Computed values

r2SCAN run on tetragonal ScCu2O4 in I41/a, #88, neutral Sc vacancy (VSc), 28-atom supercell, referenced to the pure elements finished: formation enthalpy = 11.1 eV
N12 run on monoclinic SnPtS3Se in Cm, #8, neutral Sn on the Pt site (SnPt), 36-atom supercell, referenced to the pure elements (remark: doubtful: it includes the strain energy of another functional's geometry) finished: formation enthalpy = -0.3 eV
MACE-MPA-0 (machine-learned potential) run on tetragonal Mn7InN2 in P4/mmm, #123, neutral Mn vacancy (VMn) (site 3 of 4), 40-atom supercell, referenced to the pure elements finished: formation enthalpy = 1.4 eV
WC run on rhombohedral BaZn2Al in R3m, #160, neutral Zn vacancy (VZn) (site 1 of 2), 32-atom supercell, referenced to the pure elements (remark: doubtful: it includes the strain energy of another functional's geometry) finished: formation enthalpy = 0.9 eV
HSE06 run on orthorhombic HfGeSi2O8 in Immm, #71, neutral O vacancy (VO) (next to 2 Si), 36-atom supercell, referenced to the pure elements (remark: doubtful) finished: formation enthalpy = 6.3 eV
PET-OMat-S (machine-learned potential) run on tetragonal CeMnSi in P4/nmm, #129, neutral H interstitial (H_i), 24-atom supercell, referenced to the pure elements finished: formation enthalpy = -0.5 eV
PBEsol run on triclinic Y5CS5 in P-1, #2, neutral C self-interstitial (C_i), 33-atom supercell, referenced to the pure elements finished: formation enthalpy = 0.0 eV
r2SCAN run on orthorhombic MnSnSb2O8 in Cmmm, #65, neutral Sn on the Sb site (SnSb), 24-atom supercell, referenced to the pure elements (remark: not the ground state; doubtful) finished: formation enthalpy = -1.2 eV